Calculated properties

monoclinic MgCdTe2 [C2/m, No. 12], neutral antisite Mg on the Cd sublattice (Mg_Cd), supercell size: 48 atoms, reference: pure elements by r2SCAN meta-GGA -> formation energy -1.20 eV
tetragonal YFePdSi2 [I-4m2, No. 119], (100) surface plane, 5.9-Å-thick slab by HSE06 hybrid DFT (remark: doubtful) -> work function 4.05 eV
tetragonal Ba2SrHf2O7 [I4/mmm, No. 139], neutral Ba vacancy (V_Ba), supercell size: 24 atoms, reference: pure elements by PET-OMat-S (machine-learned potential) -> formation energy 7.71 eV
tetragonal La2Ir4GaAs3 [P-4m2, No. 115], neutral Ir vacancy (V_Ir) (site 3 of 3), 30-site supercell by vdW-DF2 -> density of states within about 0.4 eV of the Fermi energy 0.586 states/eV per atom
hexagonal Mg3Ir2RhIn3 [P-62m, No. 189] by SevenNet-0 (machine-learned potential) -> average volume per atom 18.2 Å³/atom
monoclinic BaSrPd2Te2 [Pc, No. 7] by DFT (PBEsol) -> E_f -1.15 eV/atom
monoclinic TaW3N4 [C2, No. 5] by TM (remark: doubtful: it includes the strain energy of another functional's geometry) -> mixing energy relative to WN and TaN in the I41md structure -6.087 meV/atom
cubic Rb2KCoH6 [Fm-3m, No. 225], neutral H vacancy (V_H), supercell size: 40 atoms, reference: pure elements by r2SCAN meta-GGA -> formation energy 1.16 eV
In2NbVO8 [I-4] by r2SCAN meta-GGA (remark: doubtful: the cell and its end members may not have kept one structure) -> mixing energy relative to InVO4 and InNbO4 in the I41/a structure -2.011 meV/atom
monoclinic Li4Sr4AsP3 [Pm, No. 6] by DFT (PBEsol) -> mean bond length at the As site for 9-fold coordination 2.966 Å, mean bond length at the P site for 9-fold coordination 2.938 Å
rhombohedral SrCaRuCuO6 [R3, No. 146] by PBEsol+DMFT -> maximum long-time d-shell magnetic moment in the paramagnetic phase 1.494 μ_B, largest equal-time local magnetic moment of any d shell 2.173 μ_B
RhIr2Te6 [C2/m], Sb substituting for Ir, 1 in 12 by r2SCAN meta-GGA -> substitution energy 1.95 eV
C15 NbCr2 [Fd-3m], Sn substituting for Cr, 1 in 16 by HISS -> density of states within about 0.4 eV of the Fermi energy 0.510 states/eV per atom
tetragonal HfPt2Si2 [I4/mmm, No. 139], neutral Si vacancy (V_Si), supercell size: 25 atoms, reference: pure elements by r2SCAN meta-GGA -> formation energy 0.94 eV
monoclinic BaGa4O7 [C2/c, No. 15], neutral O vacancy (V_O) (site 4 of 4), supercell size: 24 atoms, reference: pure elements by HSE06 hybrid DFT -> formation energy 4.81 eV
monoclinic Pd2GeO6 [C2/m, No. 12], sheet, layer count 2 by DFT (PBEsol) -> ionisation energy 7.85 eV
rhombohedral Au4CuInSn6 [R3, No. 146], neutral Au vacancy (V_Au) (site 4 of 4), 24-site supercell by HSE06 hybrid DFT -> density of states within about 0.4 eV of the Fermi energy 0.354 states/eV per atom
rhombohedral Pt2Ag3 [R-3m, No. 166], (10-11) surface plane, 7.2-Å-thick slab by optB88-vdW -> work function 5.01 eV
hexagonal NpBr3 [P63/m, No. 176], (0001) surface plane, 6.5-Å-thick slab by DFT (PBEsol) -> mean nearest-neighbor separation 2.879 Å, geometric slab thickness excluding atomic radii 4.749 Å, min. internuclear distance 2.836 Å
rhombohedral Sr2PdAl [R3m, No. 160], (11-20) surface plane, 13.1-Å-thick slab by SG4 (remark: doubtful: it includes the strain energy of another functional's geometry) -> surface formation energy 0.70 J/m²
tetragonal La2Pd3TiGe4 [P-4m2, No. 115], neutral Pd vacancy (V_Pd) (4-fold site), 30-site supercell by r²SCAN+rVV10 -> density of states within about 0.4 eV of the Fermi energy 0.479 states/eV per atom
monoclinic K2CdPbO4 [P2/m, No. 10], neutral antisite Pb on the Cd sublattice (Pb_Cd), supercell size: 32 atoms, reference: pure elements by DFT (PBEsol) -> formation energy 0.60 eV
Bi-I, substitutional K atom (K_Bi), substituted fraction x = 1/32 by DFT (PBEsol) -> substitution energy 0.14 eV
tetragonal Cu2In3Ga [P-4m2, No. 115], neutral antisite In on the Ga sublattice (In_Ga), 24-site supercell by DFT (PBEsol) -> density of states within about 0.4 eV of the Fermi energy 0.311 states/eV per atom
monoclinic Cd2MgS3 [Cc, No. 9] by HSE06 hybrid DFT -> average volume per atom 24.5 Å³/atom
trigonal Y3ZnGa2 [P-3m1, No. 164] by HSE06 hybrid DFT -> calculated energy gap 0.00 eV
trigonal V18Cu2NiP3 [P3, No. 143] by SevenNet-l3i5 (machine-learned potential) (remark: doubtful: it includes the strain energy of another functional's geometry) -> mixing energy relative to V6NiP and V6CuP in the P3 structure 0.266 meV/atom
orthorhombic MgZnSn [Cmc21, No. 36], In replacing Zn (In_Zn), substituted fraction x = 1/8 by PET-OMat-S (machine-learned potential) -> substitution energy 0.38 eV
tetragonal CsKPdH4 [I-4m2, No. 119], (100) surface plane, 15.2-Å-thick slab by AM05 -> EA 1.50 eV
tetragonal Ti2TaNbC4 [P4mm, No. 99], Hf replacing Ti (Hf_Ti) (site 1 of 2), substituted fraction x = 1/8 by r²SCAN+SOC (remark: doubtful: it includes the strain energy of another functional's geometry) -> substitution energy 0.12 eV
Hf2Pd3In [P-3m1], Cd substituting for In, 1 in 6 by DFT (PBEsol) -> density of states within about 0.4 eV of the Fermi energy 0.635 states/eV per atom
trigonal CsSnBiBr6 [P-31c, No. 163] by r2SCAN meta-GGA (remark: doubtful: it includes the strain energy of another functional's geometry) -> E_f -1.23 eV/atom